{"compound": "O dangling bond (backed by one Si) near the interface of SiO2 on Si0.75Ge0.25(110) strained to Si", "system": "5.7 Å into the amorphous SiO2 from interface 1, total charge 0, reaction: O-H + H′2 → O-H′ + HH′", "method": "HSE06 + transition-state theory with a kT/h prefactor", "remark": "one path at one site in one model; this method missed its lab check", "log10 kf (kf in s⁻¹, ZPE-corrected) at 125 °C": -21.9, "log10 kf (kf in s⁻¹, ZPE-corrected) at 400 °C": -7.5, "log10 kr (s⁻¹, ZPE-corrected, T = 125 °C)": -21.9, "log10 kr (s⁻¹, ZPE-corrected, T = 400 °C)": -7.5}
{"compound": "ZnSe", "system": "Al on the Zn site (AlZn), defects of charge +1 at 1 × 10²⁰ cm⁻³, no scattering by free electrons or holes", "method": "r2SCAN + T-matrix and Boltzmann transport", "remark": "this method missed its lab check on dopants that give free carriers; the defect's scattering is probably a little low", "mean phonon scattering rate at 0.5 THz due solely to defect-induced IFC changes [ns⁻¹]": 0.0053, "mean phonon scattering rate at 1 THz due solely to defect-induced IFC changes [ns⁻¹]": 0.10, "mean phonon scattering rate at 1.5 THz due solely to defect-induced IFC changes [ns⁻¹]": 1.4, "mean phonon scattering rate at 2 THz due solely to defect-induced IFC changes [ns⁻¹]": 13, "mean phonon scattering rate at 3 THz due solely to defect-induced IFC changes [ns⁻¹]": 40}
{"compound": "β-Ga2O3", "system": "pair made of Mg on the Ga site and Be on the Ga site (MgGa–BeGa), energetically preferred configuration in each charge state", "method": "DD-r2SCAN", "remark": "not checked against measurements", "(0/-) thermodynamic transition level above the valence band edge [eV]": 1.81, "rate of change with pressure of ET − EV for the (0/-1) level [meV/GPa]": -17, "linear pressure coefficient of E_CBM − ε(0/-1) [meV/GPa]": 62}
{"compound": "(60-61) twinning boundary in the WC-type phase of TaN", "method": "LAK + Landauer transport", "remark": "the same calculation in r2SCAN missed its lab check on pure metals' clean boundaries; a lower structure may exist; sensitive to the cell, as the crystal has few channels", "AR [fΩ m²]": 539, "mean electron reflection probability [%]": 93.9, "G/A (Landauer) [×10¹⁵ S/m²]": 0.001743}
{"compound": "Hf at the Σ9 (114)[1-10] symmetric tilt grain boundary in bcc Mo", "system": "one solute atom per 0.84 nm²", "method": "GGA-PBEsol", "remark": "only its sign in r2SCAN was checked against measurements", "solute-induced change in the work of separation per solute atom in the Rice-Wang model, lowest-energy site on either fracture surface (negative = embrittling) [eV]": 0.37}
{"compound": "IrH(CO)4(ads) → Ir(CO)4(ads) + H(ads) on Ir(111) at a CO precoverage of 5.8 nm⁻²", "system": "surface cell area 1.03 nm²", "method": "r2SCAN+rVV10//rev-vdW-DF2", "remark": "the same calculation in rev-vdW-DF2 missed its lab check on clean surfaces' barriers; the layer rearranges into a higher form than its reference, and a lower one may exist; only an estimate, as no saddle converged", "apparent activation barrier, referenced to the gas-phase reactant [eV]": -2.82}
{"compound": "gaseous RhCp(SMe2)", "system": "name: (cyclopentadienyl)(dimethyl sulfide)rhodium", "method": "G0W0@ωB97X-D3(BJ)//ωB97X-D3(BJ)", "remark": "not checked against measurements; a ground state's spin is unsure", "binding energy of occupied level 25 counted down from the HOMO, degenerate levels counted once [eV]": 21.9, "binding energy of occupied level 26 counted down from the HOMO, degenerate levels counted once [eV]": 23.2, "binding energy of occupied level 27 counted down from the HOMO, degenerate levels counted once [eV]": 25.5, "binding energy of occupied level 28 counted down from the HOMO, degenerate levels counted once [eV]": 26.3}
{"compound": "gaseous Hf(OMe)4(thf)", "system": "name: tetramethoxo(tetrahydrofuran)hafnium", "method": "ωB97M-V without VV10//ωB97X-D3(BJ)", "remark": "not checked against measurements", "static electronic polarizability (αxx + αyy + αzz)/3 [Å3]": 23.7}